Simulation summary

Li2TaBiO6 in R3, +1.5% biaxial strain in the (0001) plane, other dimensions held by DFT-r2SCAN -> static dielectric constant 33